Simulation summary

Within vdW-DF-C09, a sheet of GeBi2Te4 in R3m (1 layer) (remark: doubtful) is found to have an E_vac − E_CBM of 4.26 eV.

Within PBE+D3, a (100) slab of orthorhombic In3Al2As5 in Imm2 (film 6.3 angstroms in thickness) is found to have an E_vac − E_CBM of 4.56 eV.